With PBEsol, we obtain for InAl3P4 (P-4m2) a V/N of 21.6 Å³ per atom.